Computed values

rVV10 gives Mo2Pt2Se5Te3 (space group P3m1) a formation energy of -0.20 eV/atom.
r2SCAN gives Sc4NiIn3 (space group P4/mmm) (no spin) a unit cell dimension a of 3.225 Å, a lattice parameter c of 15.90 Å, a volumetric mass density of 5.854 g/cm3 and an average nearest-neighbor distance ⟨d<sub>NN</sub>⟩ of 2.976 Å.
r2SCAN gives tetragonal Zr<sub>5</sub>Ru<sub>4</sub>In (space group P4/mmm) (+2.4% strain along the [100] axis, no transverse cell relaxation) an average nearest-neighbor distance ⟨d<sub>NN</sub>⟩ of 2.868 Å, a shortest Zr–neighbor distance in the first coordination shell of 2.829 Å and a longest Zr bond length in the first coordination shell of 3.321 Å.
PBEsol+DMFT predicts that tetragonal Ti<sub>4</sub>ZrC<sub>4</sub> (space group I4/m) has a calculated E<sub>g</sub> of 0.00 eV.
r2SCAN predicts that monoclinic MgCd<sub>2</sub>Te<sub>3</sub> (space group C2) (under +1.5% shear between [100] and [010]) has a calculated direct gap E<sub>g</sub>,dir of 1.296 eV.
PBEsol gives rhombohedral Y<sub>3</sub>AlTe<sub>6</sub> (space group R-3) (remark: doubtful: the gap is so narrow that the bands may be inverted) a directional harmonic mean hole mass ⟨1/m<sub>h</sub>*⟩⁻¹ of 0.215 mₑ.
r2SCAN predicts that trigonal Sr<sub>2</sub>In<sub>6</sub>Cd (space group P-3m1) has a mean atomic volume of 28.0 Å³ per atom.
r2SCAN predicts that monoclinic ThSnSe<sub>3</sub> (space group P2<sub>1</sub>/m) has a volumetric mass density of 6.808 g/cm3, an average nearest-neighbor distance ⟨d<sub>NN</sub>⟩ of 2.865 Å, a unit cell dimension a of 8.334 Å, a unit-cell parameter b of 4.148 Å, a lattice parameter c of 8.969 Å and a conventional unit-cell parameter β of 112.4 °.
PBEsol predicts that hexagonal Ti<sub>4</sub>AlN<sub>3</sub> (space group P6<sub>3</sub>/mmc) has a formation energy of -1.62 eV/atom.
rev-vdW-DF2 predicts that monoclinic RuO<sub>4</sub> (space group C2/c) (biaxially strained by -2% in the (100) plane) has a mean atomic volume of 14.9 Å³ per atom.
PBEsol gives Ti3AuIn2 (space group P4/mmm) (-1.5% biaxial strain in the (001) plane) (remark: doubtful) an E(ε) − E(0) of 4.430 meV/atom.
TM predicts that CaLaZn (space group I4mm) (+1.6% uniaxial strain along [100]) has a N(E) within ~0.2 eV of E<sub>F</sub> of 0.965 states/eV per atom and a mean Fermi speed of 2.507 10⁵ m/s.
PET-OMat-S (machine-learned potential) predicts that trigonal CoAu<sub>3</sub>Ta<sub>4</sub> (space group P-3m1) has a mean atomic volume of 19.3 Å³ per atom.
rMS-RPBEl gives C22H12S2 (space group P21) (at 6 GPa) a directional harmonic mean hole mass ⟨1/m<sub>h</sub>*⟩⁻¹ of 1.744 mₑ.
r2SCAN+rVV10 gives monoclinic IrSnTe<sub>4</sub> (space group P2/m) a calculated E<sub>g</sub> of 0.00 eV.
PET-MAD-S 1.6 (machine-learned potential) predicts that monoclinic InAl<sub>2</sub>GaAs<sub>2</sub>Bi<sub>2</sub> (space group Cm) has a mean atomic volume of 28.6 Å³ per atom.